Calculated properties

amorphous InGaZnO₄ with a low mass density of 5.24 g cm⁻³, O atom (bonded to 1 In, 1 Ga and 1 Zn; 3.63 Å from the defect) at an O vacancy (charge 0; the missing O was bonded to 2 In and 2 Zn; nearest metals In at 1.8 Å, In at 2.2 Å, Zn at 2.5 Å and Zn at 2.6 Å) / HSE06 on r2SCAN geometries (remark: such values missed their lab check; a learned potential made the glass) / ¹⁷O quadrupolar coupling constant C_Q 5.27 MHz